First-principles data

Zn₃RhMg₄ (P4/mmm) / r2SCAN meta-GGA / 11 component of the elastic stiffness tensor in Voigt notation: 143 GPa / 12 component of the elastic stiffness tensor in Voigt notation: 10.1 GPa / 13 component of the elastic stiffness tensor in Voigt notation: 68.1 GPa / 33 component of the elastic stiffness tensor in Voigt notation: 79.5 GPa / 44 component of the elastic stiffness tensor in Voigt notation: 72.9 GPa / 66 component of the elastic stiffness tensor in Voigt notation: 16.1 GPa
W₃Ta₄Ti₄ (C2/m) / r2SCAN meta-GGA (remark: metallic, and in good metals electrons carry most of the heat) / bulk-to-shear modulus ratio: 2.65 / longitudinal wave speed c_L: 4.63 km s⁻¹ / v_t: 2.32 km s⁻¹ / average elastic wave velocity v_m: 2.61 km s⁻¹ / Debye characteristic temperature: 302 K / minimum phonon thermal conductivity: 0.78 W/(m·K)
C₁₃H₁₄BrNO₃ (C2) / r2SCAN+rVV10 shifted to the HSE06 gap / refractive index at 589 nm at 47° to the c axis: 1.67 / refractive index at 589 nm for light polarized along b: 1.73 / n(589 nm) at 21° from the a axis: 1.76
PaTbSr₂P₄ (P2/m) / r2SCAN+rVV10 / electron density-of-states effective mass: 0.50 mₑ / CB effective density of states at 300 K: 8.8e+18 cm⁻³ / energy distance from the lowest conduction band to the next: 0.04 eV / hole effective mass m_p*: 0.48 mₑ / hole density-of-states effective mass: 0.65 mₑ / effective density of states in the valence band at 300 K: 1.3e+19 cm⁻³
Rb2BiCo3F12 (C2/m) / r2SCAN+U / E_f: -2.52 eV/atom
serrabrancaite (MnPO₄·H₂O) / r2SCAN+U / band gap pressure coefficient: -24.1 meV/GPa / calculated slope of E_g versus the natural logarithm of volume: 1.56 eV / calculated a_V (lowest direct gap): 1.47 eV / logarithmic derivative of the magnetic moment with respect to volume: 0.11 / bulk modulus: 64.6 GPa
C₁₈H₁₄N₄S₃ (C2/c) / r2SCAN+rVV10 / E_f: 0.04 eV/atom
AgPtMgSr (R3m) / r2SCAN meta-GGA / reflectivity at 450 nm: 42 % / reflectivity at 550 nm: 58 % / reflectivity at 633 nm: 61 % / reflectivity at 650 nm: 62 %